Relaxed structures from a DFT study of the reaction Si2H6* → 2 SiH3* on Si-terminated tetragonal MoSi2(112) precovered with 3.6 (Cp) per nm²

They can include metastable forms and reference structures, such as a clean host or a free molecule. Learned potentials proposed many of the starting structures, and made any amorphous part.

A slab (C30H30Mo32Si80), relaxed in rev-vdW-DF2 with the first 64 atoms held:
172
Lattice="12.8556 0 0 -0.0108 12.8556 0 0 0 27.5" pbc="T T F"
Si 0.033 0.033 6
Si 6.461 0.033 6
Si 3.244 3.247 6
Si 9.672 3.247 6
Si 0.028 6.461 6
Si 6.456 6.461 6
Si 3.239 9.675 6
Si 9.667 9.675 6
Si 4.03 0.817 6.673
Si 10.458 0.817 6.673
Si 0.814 4.031 6.673
Si 7.242 4.031 6.673
Si 4.025 7.245 6.673
Si 10.453 7.245 6.673
Si 0.808 10.459 6.673
Si 7.236 10.459 6.673
Mo 1.63 1.631 7.321
Mo 8.058 1.631 7.321
Mo 4.841 4.845 7.321
Mo 11.269 4.845 7.321
Mo 1.624 8.059 7.321
Mo 8.052 8.059 7.321
Mo 4.836 11.273 7.321
Mo 11.263 11.273 7.321
Si 5.657 2.445 7.968
Si 12.085 2.445 7.968
Si 2.44 5.659 7.968
Si 8.868 5.659 7.968
Si 5.652 8.873 7.968
Si 12.079 8.873 7.968
Si 2.435 12.087 7.968
Si 8.863 12.087 7.968
Si 0.015 0.015 8.641
Si 6.443 0.015 8.641
Si 3.226 3.229 8.641
Si 9.654 3.229 8.641
Si 0.01 6.443 8.641
Si 6.438 6.443 8.641
Si 3.221 9.657 8.641
Si 9.649 9.657 8.641
Mo 4.042 0.829 9.289
Mo 10.47 0.829 9.289
Mo 0.826 4.043 9.289
Mo 7.253 4.043 9.289
Mo 4.037 7.257 9.289
Mo 10.465 7.257 9.289
Mo 0.82 10.471 9.289
Mo 7.248 10.471 9.289
Si 1.642 1.643 9.937
Si 8.069 1.643 9.937
Si 4.853 4.857 9.937
Si 11.281 4.857 9.937
Si 1.636 8.071 9.937
Si 8.064 8.071 9.937
Si 4.847 11.285 9.937
Si 11.275 11.285 9.937
Si 5.639 2.427 10.609
Si 12.066 2.427 10.609
Si 2.422 5.641 10.609
Si 8.85 5.641 10.609
Si 5.633 8.855 10.609
Si 12.061 8.855 10.609
Si 2.417 12.069 10.609
Si 8.845 12.069 10.609
Mo 0.012 6.446 11.242
Mo 9.645 9.658 11.244
Mo 0.01 0.011 11.254
Mo 6.441 0.019 11.253
Mo 3.227 3.233 11.264
Mo 9.65 3.23 11.251
Mo 6.443 6.445 11.258
Mo 3.225 9.655 11.261
Si 10.455 7.231 11.84
Si 7.231 10.451 11.843
Si 4.026 0.818 11.869
Si 10.456 0.807 11.86
Si 0.817 4.025 11.872
Si 7.236 4.026 11.871
Si 4.016 7.242 11.87
Si 0.806 10.449 11.866
Si 8.049 1.632 12.745
Si 8.045 8.061 12.718
Si 4.818 11.29 12.75
Si 1.633 1.639 12.763
Si 11.289 4.845 12.758
Si 4.837 4.851 12.767
Si 1.631 8.08 12.766
Si 11.261 11.284 12.76
Mo 12.057 2.411 13.125
Mo 2.409 5.64 13.143
Mo 12.038 8.841 13.131
Mo 2.397 12.06 13.128
Mo 8.821 12.058 13.141
Mo 5.632 2.429 13.15
Mo 8.846 5.616 13.156
Mo 5.62 8.837 13.159
Si 0.031 0.07 13.844
Si 9.668 3.231 13.82
Si 6.453 6.444 13.842
Si 0.044 6.51 13.833
Si 9.639 9.704 13.842
Si 6.42 0.09 13.867
Si 3.225 3.292 13.87
Si 3.223 9.698 13.866
Si 10.329 7.292 14.288
Si 7.106 10.521 14.292
Si 3.884 0.884 14.447
Si 10.358 0.823 14.458
Si 7.217 3.996 14.507
Si 0.587 4.162 14.476
Si 3.965 7.228 14.481
Si 0.606 10.553 14.465
H 4.34 11.337 16.349
H 10.727 12.208 16.287
C 10.463 0.424 16.359
C 3.822 0.706 16.397
H 12.264 3.356 16.415
C 7.551 3.902 16.435
C 0.219 4.106 16.403
C 4.21 7.203 16.415
H 1.217 9.31 16.365
C 0.557 10.201 16.383
H 9.81 4.209 16.489
H 11.392 9.14 16.508
H 2.732 0.649 16.558
H 7.527 2.807 16.569
H 4.304 6.119 16.598
H 6.394 7.837 16.56
H 11.773 5.953 16.723
C 4.582 12.333 16.718
H 8.23 0.207 16.764
C 8.831 4.53 16.841
H 12.51 1.244 16.892
C 5.363 8.023 16.854
C 12.06 9.89 16.927
H 1.954 2.769 17.026
C 12.662 5.394 17.015
H 2.028 7.451 16.987
C 9.176 0.654 17.065
C 11.446 1.23 17.116
C 4.521 1.781 17.127
H 4.194 2.817 17.134
C 3.041 7.835 17.075
C 1.412 3.698 17.185
H 5.464 4.423 17.194
C 6.529 4.641 17.221
H 2.069 11.68 17.218
C 1.073 11.254 17.291
C 5.642 12.683 17.507
C 8.578 5.534 17.726
C 4.911 9.024 17.66
C 5.606 1.252 17.764
C 3.472 8.909 17.799
H 6.411 12.007 17.881
C 7.148 5.6 17.965
C 0.675 5.702 18.019
C 11.829 10.681 18.011
C 9.397 1.517 18.098
C 10.802 1.879 18.127
C 1.683 4.659 18.114
H 5.521 9.796 18.127
H 9.323 6.179 18.194
C 0.132 11.529 18.236
H 6.32 1.806 18.371
H 2.845 9.581 18.384
H 6.656 6.31 18.628
H 10.922 10.693 18.616
H 0.623 6.578 18.665
H 8.649 1.903 18.79
H 11.256 2.567 18.841
H 2.507 4.649 18.829
H 0.221 12.262 19.037
